Crystal; Symmetry; Case; Method; Remark; A_iso(¹⁷⁷Hf) [MHz]; ¹⁷⁷Hf dipolar HFC A_dip (A∥ = A_iso + 2A_dip) [MHz]
monoclinic HfO2; P21/c; Mg on Hf's site next to S on O's site, charge -1, spin 1/2, on the O site with 3 Hf at a mean 2.08 Å, about C1 symmetry, nucleus: Hf with 7 O at 2.05 to 2.27 Å and 1 S at 2.88 Å, 2.88 Å from the atom with the most spin; DD-PBE0 on HSE06 geometries; "this charge is never the stable one; the isotropic part lacks core polarization"; -11.8; 0.31